First-principles data

Ba₃Zn₂Bi₂Sb₂ (space group C2/m) by r2SCAN+rVV10 => reflectance (450 nm) 44 %, reflectance (550 nm) 45 %, reflectance (633 nm) 43 %, reflectance (650 nm) 43 %
La3Si5 (space group P-62c) by r²SCAN => reflectance (450 nm) 51 %, reflectance (550 nm) 49 %, reflectance (633 nm) 52 %, reflectance (650 nm) 52 %
TiNb2Pd (space group P4mm) by r²SCAN => reflectance (450 nm) 55 %, reflectance (550 nm) 64 %, reflectance (633 nm) 67 %, reflectance (650 nm) 67 %
La₃Mg₃Ni₂ (space group C2/m) by r²SCAN => reflectance (450 nm) 51 %, reflectance (550 nm) 57 %, reflectance (633 nm) 56 %, reflectance (650 nm) 56 %
IrCuZn₂ (space group P4/mmm) by r²SCAN => reflectance (450 nm) 49 %, reflectance (550 nm) 47 %, reflectance (633 nm) 47 %, reflectance (650 nm) 48 %
MoPd₂Ag (space group P4/mmm) by r²SCAN => reflectance (450 nm) 61 %, reflectance (550 nm) 58 %, reflectance (633 nm) 59 %, reflectance (650 nm) 58 %
NbVMn₂ (space group Pmma) by r²SCAN => reflectance (450 nm) 51 %, reflectance (550 nm) 49 %, reflectance (633 nm) 50 %, reflectance (650 nm) 50 %
Ti₃AgC (space group Cmcm) by r²SCAN => reflectance (450 nm) 42 %, reflectance (550 nm) 48 %, reflectance (633 nm) 51 %, reflectance (650 nm) 52 %
LaCoAl₂ (space group Cmcm) by r²SCAN => reflectance (450 nm) 52 %, reflectance (550 nm) 52 %, reflectance (633 nm) 53 %, reflectance (650 nm) 53 %
YRh₂Zn (space group P4/mmm) by r²SCAN => reflectance (450 nm) 52 %, reflectance (550 nm) 50 %, reflectance (633 nm) 51 %, reflectance (650 nm) 54 %
Rh2MnPb (space group Fm-3m) by r²SCAN => reflectance (450 nm) 42 %, reflectance (550 nm) 46 %, reflectance (633 nm) 49 %, reflectance (650 nm) 49 %
Ca2PtGe2 (space group C2/m) by r²SCAN => reflectance (450 nm) 43 %, reflectance (550 nm) 40 %, reflectance (633 nm) 43 %, reflectance (650 nm) 42 %
Ca₂BiO₄ (space group Pbam) by r²SCAN => reflectance (450 nm) 20 %, reflectance (550 nm) 16 %, reflectance (633 nm) 13 %, reflectance (650 nm) 13 %
Zr₂Si (dizirconium silicide) (space group P6̄2m) by r²SCAN => reflectance (450 nm) 38 %, reflectance (550 nm) 53 %, reflectance (633 nm) 63 %, reflectance (650 nm) 62 %
Ca₂LaYS₄ (space group P2/m) by r²SCAN => reflectance (450 nm) 7 %, reflectance (550 nm) 10 %, reflectance (633 nm) 18 %, reflectance (650 nm) 22 %
Hf₆Zn₅Al (space group Immm) by r²SCAN => reflectance (450 nm) 56 %, reflectance (550 nm) 57 %, reflectance (633 nm) 58 %, reflectance (650 nm) 58 %